DFT results

* ordered Cd0.125Hg0.375Zn0.5Te [Pmm2], In incorporated on the Hg sublattice (site 2 of 2), 1 in 6: OFR2 (remark: doubtful: it includes the strain energy of another functional's geometry) substitution energy E_sub 0.2 eV
* ordered YSc1.5In0.5N3 [Pmmm], Cd incorporated on the In sublattice, 1 in 4: rev-vdW-DF2 (remark: doubtful: it includes the strain energy of another functional's geometry) substitution energy E_sub 1.0 eV
* Sn2AsTe [P-3m1], Cl incorporated on the Te sublattice (site 2 of 2), 1 in 9: N12 (remark: doubtful: it includes the strain energy of another functional's geometry) substitution energy E_sub -0.9 eV
* Sc3Cu2Ga9 [C2/m], Hf incorporated on the Sc sublattice (next to 2 Cu and 10 Ga), 1 in 6: PET-OMat-S (machine-learned potential) substitution energy E_sub 0.8 eV
* A15 chromium, Ni substitutional (14-fold site), 1 in 32: PBEsol substitution energy E_sub 0.6 eV
* Nb2WTiSi4 [Pmm2], Ta substituting for W, 1 in 4: optPBE-vdW (remark: doubtful: it includes the strain energy of another functional's geometry) substitution energy E_sub -0.5 eV
* smirnite (Bi2TeO5), Zr incorporated on the Bi sublattice (3-fold site), 1 in 8: SevenNet-0 (machine-learned potential) (remark: doubtful: it includes the strain energy of another functional's geometry) substitution energy E_sub -5.1 eV
* Mg2Ag2In [P4/mbm], Sn substituting for In, 1 in 6: PBEsol substitution energy E_sub 0.0 eV